| crystal | space group | system | method | remark | result |
|---|---|---|---|---|---|
| octafluorocyclobutane adsorbed on bare TiN(111), ending in Ti | - | coverage 1.08 per nm², reacted: split into 6 × F (on Ti) and C4F2 (on Ti), 6 C-F and 1 C-C bonds opened | vdW-DF2 | the same calculation in r2SCAN+rVV10 missed its lab check; other products may be lower | reaction energy for chemisorption from the gas, with reaction at the surface (negative = exothermic) -23.52 eV |
| CH3NCCH2 adsorbed on Al/Cu-terminated η2-CuAl(001) (axes b < c < a) | - | - | detailed balance with unit sticking on optB88-vdW//rev-vdW-DF2 | the same calculation in rev-vdW-DF2 missed its lab check on binding energies | log10(k_des/s⁻¹) at 200 °C -11.1; log10(k_des/s⁻¹) at 300 °C -5.9; log10(k_des/s⁻¹) at 400 °C -2.2 |
| bare Ir(111) surface | - | band of the antisymmetric Ir-O stretch of O bonded to three Ir (2 modes per cell) at the reacting site after the step OH* → O* + H* (earlier: OH is adsorbed alone), supercell cross-section 1.0 nm² | rev-vdW-DF2 | not checked against measurements; the product may have lower forms | infrared band strength per cell for out-of-plane polarisation 0.0 km/mol |
| one Zr adatom at the A step of Pt(111), the step with a square microfacet | - | - | r²SCAN+rVV10 | the adatom is metastable, as it's lower once it enters or rearranges the surface; the slab's magnetism may be an artefact | relative energy of the lower-edge step site (terrace = 0) -1.499 eV |
| F-43m phase of BAs with C-for-As substitution at 6.25% of the As positions (doping level 2.3×10²¹ cm⁻³) | - | neutral dopants arranged periodically, fixed undoped r2SCAN cell, without spin-orbit interaction | TASK on r²SCAN geometries | the same calculation in HSE06 missed its lab check | hole optical mass 0.351 m0; bare free-carrier plasmon energy 3.00 eV |
| zincblende gallium arsenide | - | oxygen dopant on an arsenic site, total magnetic moment 0 μB for q = +1 and 1 μB for q = 0 | r2SCAN | one charge is never the lowest (negative U); such barriers missed their lab check, and real ones can be far lower | classical e⁻ capture barrier (CCD curve crossing, q_initial = +1) 0.01 eV; Marcus barrier height for electron trapping at the defect with charge +1 0.01 eV; Marcus activation energy for hole capture by the defect in charge state 0 0.14 eV |
| wurtzite AlN | P63mc | Sb on N's site, net spin 1 μB at charge +5 and 0 μB at charge +4, in a metastable form at charge +4 | HSE06 | one charge is never the lowest (negative U); the spin is unsure; an unsure charge correction; such energies were too low in their lab check | classical (Franck-Condon) emission energy for radiative electron capture at charge +5 3.57 eV; E_opt (vertical), hole photoionization to the valence band from charge +5 2.02 eV |
| non-polar orthorhombic (Pbcn) HfO2 with Sc on 6.25% of the cation sites and compensating vacancies on 1.56% of the O sites | - | clamped to the polar phase's (001) plane at -1% biaxial strain, in its own lowest orientation, one quasi-random Hf30Sc2O63 cell | r2SCAN | not checked against measurements | calculated band gap (counting any defect levels) 4.25 eV |
| alpha-alumina | R-3c, rhombohedral | rhodium dopant on an aluminum site, charge -3, spin 1/2, about C1 symmetry, nucleus: O with 3 Al at 1.77 to 1.87 Å and 1 Rh at 2.06 Å, 2.06 Å from the atom with the most spin | DD-PBE0 on HSE06 geometries | this charge is never the stable one | isotropic ¹⁷O hyperfine constant A_iso -2.71 MHz; anisotropic part b of the ¹⁷O hyperfine interaction (A∥ = a_iso + 2b) -4.19 MHz; nuclear quadrupole coupling constant of ¹⁷O -1.76 MHz; spin density integrated over the atom's Voronoi cell 0.025 electrons |
| free-standing (101) slab of polar orthorhombic (Pca21) HfO2 with 8 cation layers | - | polar c axis, 1 O replaced by N on the positive surface and 1 by F on the negative surface per 36 Å² cell | one-shot HSE06 on r²SCAN+rVV10 orbitals and geometries | not checked against measurements; the bare film is only metastable | energy change from the bare film (per pair of charges put on the faces, taking up HF and NH3 and giving off H2O, negative if favorable) -0.601 eV; ionisation energy change ΔIE from the bare film (bulk band-edge reference, two-face average) 0.45 eV |
| amorphous InGaZnO4 quenched at 3 K/ps | - | O atom (of a hydroxyl; neighbours Ga at 2.04 Å (which has 5 O), Zn at 2.16 Å (5 O), In at 2.18 Å (6 O); H at 1.001 Å; 1.0 Å from the defect) at interstitial H (charge +1; as a hydroxyl; nearest metals Zn at 2.3 Å, Ga at 2.4 Å, Zn at 2.4 Å, In at 2.6 Å and Zn at 2.7 Å) | r²SCAN with half a core hole | such values missed their lab check; a learned potential made the glass | O K-edge absorption onset shift relative to the same atom without the defect 1.74 eV; centre-of-gravity shift of the O K-edge absorption spectrum with respect to the same atom in the defect-free cell 1.48 eV |
| α-cristobalite SiO2(101) with 4.9 single silanols per nm² | - | reaction Sn-O-H* + LaCp3 → Sn-O-La(C5H5)2* + CpH (next cycle's ligand exchange; following O-H* + SnCl4 → O-SnCl3* + HCl and then O-SnCl3* + H2O → O-SnCl2(OH)* + HCl and then O-SnCl2(OH)* + H2O → O-SnCl(OH)2* + HCl and then O-SnCl(OH)2* + H2O → O-Sn(OH)3* + HCl; the grafted Sn is bonded to one O and one OH of the surface), 1.63 nm² cell | r²SCAN+rVV10 | the starting surface has a lower form | vacuum-aligned highest occupied eigenvalue of the slab in the final state without any gas-phase product -5.79 eV; vacuum-referenced LUMO level of the slab after the step and desorption of any gaseous product -2.69 eV; outward dipole of the supercell after the reaction and removal of any gaseous by-product, minus that of the pre-reaction surface 0.19 e Å |
| surface-hydroxylated m-ZrO2(-111) (4.5 OH_br/nm²) | - | N atom (in C12H29N3Ta; bonded to 2 C and Ta; N-C 1.47 to 1.48 Å, N-Ta 2.03 Å) of the adsorbed product of the step O-H* + Ta(NtBu)(NEt2)3 → O-Ta(NtBu)(NEt2)2* + HNEt2, adsorbate coverage of 0.75 per nm² | HSE06 ΔSCF on r²SCAN+rVV10 geometries | its lab check passed, but had no case like this; the product may have lower forms | EB(N 1s) (adsorbate-free surface E_vac = 0, calibrated to one experimental line) 402.68 eV |
| reaction Ru(tmm)(CO)3* → Ru(CH2C(CH)CH2)(CO)3* + H* on Al-terminated RuAl(100) precovered with 14.9 Al per nm² | - | 1.61 nm² cell, tmm: trimethylenemethane | harmonic transition-state theory on rev-vdW-DF2 | this method missed its lab check on clean surfaces' barriers; the surface itself rearranges; an adsorbed state may be short-lived; the layer is metastable; a lower path, on which other bonds change too, may exist; may be too fast, as any rise to the separated fragments isn't counted | log10 of the forward rate constant in s⁻¹ at 200 °C -6.1; log10 of the forward rate constant in s⁻¹ at 300 °C -2.1; log10 of the forward rate constant in s⁻¹ at 400 °C 0.6 |
| a-InGaO (In:Ga = 1:5) | - | O atom (bonded to 3 Ga; 3.61 Å from the defect) at an O vacancy holding one H (charge +1; as H on metal; the missing O was bonded to 1 In and 2 Ga; nearest metals Ga at 2.0 Å, In at 2.1 Å, Ga at 3.0 Å, Ga at 3.1 Å and Ga at 3.6 Å) | r2SCAN | such values missed their lab check; a learned potential made the glass | ¹⁷O C_Q 5.49 MHz; asymmetry ηQ of the quadrupole coupling tensor 0.51 |
| amorphous Ga-Zn oxide (Ga:Zn = 1:1) | - | O atom (neighbours Ga at 1.85 Å (which has 4 O), Ga at 1.85 Å (4 O), Zn at 2.21 Å (4 O), Zn at 2.36 Å (5 O)), defect-free, quenched sample 4, 1 eV broadening, energy scale calibrated to ZnO's measured peak | r²SCAN with a full core hole | such values missed their lab check; a learned potential made the glass | X-ray absorption peak energy Ep (O K edge, 5th of 6 peaks) 540.9 eV; X-ray absorption peak energy Ep (O K edge, 6th of 6 peaks) 544.8 eV |
| an O vacancy near the interface of amorphous SiO2 on β-Ga2O3(-201) | - | 6.1 Å into the β-Ga2O3 from interface 2, at a site bonded to 4 Ga, Fermi level at the VBM of β-Ga2O3, against O2 molecules | HISS | one site in one model; not converged with the cell's size; an unsure charge correction; not checked against measurements | formation energy for a defect charge of +2 -2.59 eV |
| rutile germanium dioxide | - | tungsten dopant on a germanium site, charge +1, spin 1/2, about D2h symmetry, nucleus: O with 3 Ge at 1.85 to 1.92 Å, 4.51 Å from the atom with the most spin, mean of 4 alike | HSE06 | - | ¹⁷O A-tensor eigenvalue of smallest magnitude -0.86 MHz; ¹⁷O A-tensor eigenvalue of intermediate magnitude -0.87 MHz; ¹⁷O A-tensor eigenvalue of largest magnitude -2.40 MHz; core-polarization contribution to the ¹⁷O isotropic hyperfine coupling constant 0.29 MHz |
| F-43m phase of ZnSe with I-for-Se substitution at 6.25% of the Se positions (doping level 1.4×10²¹ cm⁻³) | - | neutral dopants arranged periodically, fixed undoped r2SCAN cell, without spin-orbit interaction | HSE06 on r²SCAN geometries | not checked against measurements | free-electron density normalized to the dopant density (n/N_dop) 1; calculated band gap of the pristine host 2.377 eV |
| bare Ge(111), with adatoms and rest atoms (2×2) | - | etch step COF2(g) → COF (on 1 Ge) + F (on 1 Ge) (COF2 breaking its C-F bond), supercell cross-section 1.66 nm² | transition-state theory on rev-vdW-DF2//r²SCAN+rVV10 | not checked against measurements; other bonds change too | log10 reaction rate (s⁻¹ per free site, from gas, 1 Torr, 25 °C) 1.7; log10 reaction rate (s⁻¹ per free site, from gas, 1 Torr, 250 °C) 1.5; log10 reaction rate (s⁻¹ per free site, from gas, 1 Torr, 600 °C) 1.7 |
| wurtzite Al0.67Sc0.33N(0001) film sandwiched between two Mo(110) electrodes under short-circuit boundary conditions | - | 8 cation planes thick, ordered alloy with zigzag chains of the rarer cation, bcc Mo strained to fit the film, abrupt single-domain model, with 1/3 N removed and 1/3 O added for each outermost cation at its top interface, polarized toward the top interface, at the interface that the polarization points away from | r²SCAN+rVV10 | not checked against measurements | areal density of Sc(film)–Mo(electrode) contacts 15.7 per nm²; smallest interatomic separation between film-side Sc and electrode-side Mo 2.74 angstrom; average length of interfacial contacts between Sc atoms of the film and Mo atoms of the electrode 3.28 angstrom |
| Cl2 adsorbed on hydroxylated β-Ga2O3(010), with 5.8 terminal OH and 5.8 bridging OH per nm² | - | coverage 0.73 per nm², intact | r²SCAN+rVV10 | - | surface deformation energy 0.56 eV; adsorbate deformation energy 0.25 eV; E_int between the deformed adsorbate and surface -1.36 eV; non-local van der Waals contribution to the adsorption energy -0.26 eV; change in zero-point energy upon adsorption 0.03 eV; highest harmonic wavenumber of the adsorbate 339 cm-1 |
| bare anatase TiO2(101) | - | ordered monolayer of C6H6O (R-OH → RO* + H*, R = phenyl, H* on a surface anion), 3.45 molecules per nm², 2 per cell | r²SCAN+rVV10 on rev-vdW-DF2 geometries | this kind of calculation missed its lab check; such changes were mostly too negative | coating-induced vacuum level shift without band bending -1.08 eV |
| cubic indium phosphide | F-43m, cubic | complex formed by a hydrogen interstitial defect and a phosphorus-on-indium antisite, trigonal C_3v center, charge q = +1 | HSE06 at r²SCAN's lattice | further local modes may be missing | H–P bond length at the defect (64-site supercell, single k-point) 1.427 angstrom; ⟨d(P–P)⟩ over 3 P neighbors of the defect P (64-site cell, single k-point) 2.273 angstrom |